Computed values

r2SCAN+U gives the lanthanum chromite(1 1 0) surface [Pm$\bar{3}$m] (outermost layer half a plane of O, subsurface LaCrO, from the bulk band edges) an electron affinity (EA) of 2.80 eV. HSE06 gives the (0001) surface of β-GaS [P63/mmc] (ending in S over Ga, from the bulk band edges) an electron affinity (EA) of 3.68 eV.